Calculated properties

Formula	Case	Method	Remark	Result
SiO2 on Si0.5Ge0.5(001) strained to Si	Si dangling bond (backed by two Si and one Ge, a centre of the Pb family) with added F near the interface, 0.9 Å into the Si0.5Ge0.5 from interface 1	TASK	one site in one model; one charge is only metastable; a lower structure may be missing; the passivant doesn't stay bonded at the defect; the defect moves or rebonds away from this site; its rebonding leaves an atom further out short of a bond; the same calculation in HSE06 missed its lab check	transition level above valence band of Si0.5Ge0.5 (0/-1) 2.25 eV
Si dangling bond (backed by one Ge, one O and one Si) with As in place of the Si near the interface of HfO2/SiO2 on Si0.5Ge0.5(001) strained to Si	0.6 Å into the Si0.5Ge0.5 from interface 1, the upper (001) face of Si0.5Ge0.5 against SiO2	TASK	one site in one model; the same calculation in HSE06 missed its lab check	transition level above valence band of Si0.5Ge0.5 (0/-2) 0.56 eV